BiSbTe3 (R3m), two-dimensional crystal, 1L | r2SCAN+D4+SOC (remark: doubtful: it includes the strain energy of another functional's geometry) | formation energy: -0.1 eV/atom
Au-Cu-Sn compound AuCuSn2 (P3m1) | LAK | formation energy: 0.0 eV/atom